{"formula": "V_Si–2H near the a-SiO₂/a-InGaZnO₄ interface", "case": "a-SiO₂ side of interface 1, d = 1.8 Å", "xc": "HSE06", "remark": "one site in one model", "net spin magnetic moment in charge state +1 [μ_B]": 1, "peak single-atom spin from Hirshfeld population analysis, on O, in the +1 charge state [μ_B]": 0.55}
{"formula": "a-GaZnO (Ga:Zn = 1:1)", "case": "Zn atom (bonded to 4 O at 1.92 to 2.07 Å) (the higher in coupling of 2 such), pristine structure from quench run 6", "xc": "LAK on r²SCAN geometries", "remark": "such values missed their lab check; a learned potential made the glass", "⁶⁷Zn quadrupole coupling constant (C_Q) [MHz]": 23.1}
{"formula": "ZrSiO4", "sg": "I41/amd", "case": "Al on Si's site next to F on O's site, in its lowest form at each charge", "xc": "r2SCAN", "remark": "not checked against measurements", "relaxation volume in charge state 0 [Å³]": 4.2, "slope of the defect formation energy versus biaxial strain in the (001) plane (tensile positive) for charge state 0 [meV/%]": -27, "rate of change of the formation energy with uniaxial-stress tensile strain along [100], q = 0, lowest value over orientations [meV/%]": -40, "rate of change of the formation energy with uniaxial-stress tensile strain along [100], q = 0, highest value over orientations [meV/%]": 14}
{"formula": "bulk solid phase of ScF₃", "sg": "Pm-3m", "case": "etch reaction ScF3(s) + 3 C2H6(g) → Sc(C2H5)3(g) + 3 HF(g)", "xc": "r²SCAN+rVV10", "overall ΔE per removed atom [eV]": 11.75}
{"formula": "alpha-quartz SiO2", "sg": "P3221", "case": "C on O's site next to interstitial Li, net spin 2 μB at charge +1 and 1 μB at charge 0, in a metastable form at charge +1", "xc": "r2SCAN", "remark": "the pair isn't bound at some charges; this method missed its lab check", "ε(+/0) − E_v [eV]": 0.89, "E_c − ε(+/0) [eV]": 5.72}
{"formula": "m-zirconium oxide", "case": "Mg dopant on a Zr site neighboring a C dopant on an O site (MgZr–CO), most favourable atomic arrangement for each defect charge", "xc": "HSE06", "remark": "its two charges lie on unlike sites or axes; not checked against measurements", "defect level E(+4/+2) − E_v, hydrostatic strain with ΔV/V₀ = -1.5% [eV]": 2.539, "defect level E(+4/+2) − E_v, hydrostatic strain with ΔV/V₀ = +1.5% [eV]": 2.755, "ε(+4/+2) − E_VBM at -2% biaxial (001) strain [eV]": 2.666, "ε(+4/+2) − E_VBM at +2% biaxial (001) strain [eV]": 2.755, "ε(+4/+2) − E_VBM under [100] uniaxial stress at -1% strain [eV]": 2.656, "ε(+4/+2) − E_VBM under [100] uniaxial stress at +1% strain [eV]": 2.632}
{"formula": "metallic rhodium", "sg": "Fm-3m", "case": "randomly distributed substitutional Br on Rh sites, defect-to-lattice-site ratio 2.9:100", "xc": "PBEsol", "RMS atomic displacement from lattice sites [Å]": 0.05, "maximum principal strain relative to the perfect crystal at equal volume, in any cell, ±2 percentage points [%]": 0.1}
{"formula": "CH₃N(CH₂)CH₂CH₂N(CH₃)CH₃ adsorbed on the AlCl-precovered (4.4 nm⁻²), Al/Co-terminated CoAl(110) surface", "case": "0.91 nm² of surface per periodic cell", "xc": "rev-vdW-DF2", "net charge of the adsorbed species by Bader analysis [e]": -0.53, "ΔΦ_ads [eV]": -1.10, "highest harmonic wavenumber of the adsorbate [cm-1]": 3038}
{"formula": "the reaction CH3OH* → CH2OH* + H* on Ir(111) precovered with 1.9 acac per nm²", "case": "1.61 nm² cell, acac: acetylacetonate", "xc": "rev-vdW-DF2", "remark": "this method missed its lab check on clean surfaces' barriers; the clean surface's cell may differ in width", "ΔΔE_TS (covered − clean, each vs. gas phase) [eV]": -0.15}
{"formula": "bare (110) surface of NiAl", "case": "ordered monolayer of the sulfonic acid C6H6O3S (R-SO3H → RSO3* + ½ H2, R = phenyl), 2-molecule cell, 4.33 molecules/nm²", "xc": "BEEF-vdW on rev-vdW-DF2 geometries", "remark": "this kind of calculation missed its lab check; such changes were mostly too negative", "work function difference (coated minus uncoated) [eV]": -2.59}
{"formula": "magnesia", "sg": "Fm-3m", "case": "N dopant on an O site (NO), spin state with total moment 1 μB for defect charge +2 and 2 μB for defect charge +1", "xc": "DD-r²SCAN", "remark": "one charge is never the lowest (negative U)", "mass-weighted atomic displacement between the relaxed +2 and +1 charge states [amu^½ Å]": 4.81, "max. atomic displacement, +2/+1 [Å]": 0.77}
{"formula": "oxidation by aqueous H₂O₂ plus F⁻ anion of the Si-Si back bond of Si(OH)₂-Si on an edge of an H-capped Si10 cluster ((100) model)", "case": "3 additional explicit water molecules, 1 M preassociated etchant, stepwise oxidation", "xc": "ωB97M-V/C-PCM//B3LYP-D4", "remark": "this method missed its lab check", "Gibbs free energy barrier at 25 °C (largest rise from the reactants or any preceding minimum) [kJ mol⁻¹]": 58.2, "log10 of the per-bond transition state theory rate in s⁻¹ at 25 °C with 1 M preformed etchant complex": 2.6}
{"formula": "Rh atom dissolved interstitially in amorphous Si₄O₅N₂", "case": "in the +2 charge state, mean over the most stable site of each cell", "xc": "r2SCAN", "remark": "this method missed its lab check; a learned potential made the glass", "NN distance around Rh [Å]": 1.93}
{"formula": "initially bare 4H-SiC(11-20), after adsorbing 14.9 Cl per nm²", "case": "removal of one surface atom as SiCl3(g), 1.07 nm² cell", "xc": "HSE06//r²SCAN+rVV10", "remark": "not checked against measurements; a rebuilt layer, which a real surface needn't reach; an upper bound", "energy required for removal at the least strongly held site found, any ligands being taken from the surface [eV]": 4.68}
{"formula": "C vacancy with 2 N in place of 2 Si beside it near the interface of SiO2 on the polar faces of 4H-SiC", "case": "4H-SiC(0001) Si-face/SiO₂, interface no. 1, 3.8 Å on the semiconductor side", "xc": "HSE06", "remark": "one site in one model; the defect moves or rebonds away from this site; this method missed its lab check", "A_iso(C-13) at the site of maximum spin density, q = -3 [MHz]": 115.6}
{"formula": "(0001) surface of GaN with an Cl : top-Ga ratio of 3 : 4", "case": "reaction Ga(Me2amd)* + Cl* + H(Me2amd)(g) → Ga(Me2amd)2* + HCl(g) (Me2amd = N,N'-dimethylacetamidinate) at a top Ga atom (originally bonded to 3 N and 2 Cl), simulation cell with a 1.05 nm² cross-section parallel to the surface", "xc": "RPBE//r²SCAN+rVV10", "remark": "not checked against measurements; a state may be metastable; the polar slab has an unscreened field", "reaction energy for uptake of the ligand [eV]": 2.27}